Simulation summary

- ordered Pt2Ge0.25Si0.75 (P2/m), -0.5% biaxial strain in the (001) plane: DFT-PBE mean density of states in a window of roughly ±0.4 eV centred on E_F 0.269 states/eV per atom, strain energy 0.898 meV atom⁻¹, mean in-plane stress σ_∥ (positive = tensile) -1.697 GPa
- NbZrWN3 (I4mm): DFT-PBEsol mean density of states in a window of roughly ±0.4 eV centred on E_F 0.486 states/eV per atom
- AuVO2 (R-3m), spins ferromagnetic: DFT (r2SCAN) mean density of states in a window of roughly ±0.4 eV centred on E_F 0.439 states/eV per atom, spin polarization near the Fermi level 83.98 %, largest atomic spin magnetic moment 1.062 Bohr magnetons
- Mo3ReS4Te4 (Pm), +0.8% biaxial strain in the (001) plane: rev-vdW-DF2 mean density of states in a window of roughly ±0.4 eV centred on E_F 0.372 states/eV per atom, strain energy 1.557 meV atom⁻¹, mean in-plane stress σ_∥ (positive = tensile) 1.506 GPa
- CrHf4NbN6 (P-3m1): DFT (LDA) mean density of states in a window of roughly ±0.4 eV centred on E_F 0.341 states/eV per atom, spin polarization near the Fermi level -7.09 %, largest atomic spin magnetic moment 1.696 Bohr magnetons
- Ti5Mo2C3N4 (Imm2), +3% biaxial strain in the (100) plane: vdW-DF-cx (remark: doubtful: the average over energy may be far from the value at the Fermi level itself, and can even change the other way) mean density of states in a window of roughly ±0.4 eV centred on E_F 0.441 states/eV per atom
- Al3B5Sb8 (P3m1): PBE+D3(BJ) mean density of states in a window of roughly ±0.4 eV centred on E_F 0.373 states/eV per atom
- Hf3Ti2NbN6 (Amm2), +3% uniaxial strain along [100]: DFT-PBEsol mean density of states in a window of roughly ±0.4 eV centred on E_F 0.385 states/eV per atom, strain energy 16.07 meV atom⁻¹, tension-positive uniaxial stress 15.65 GPa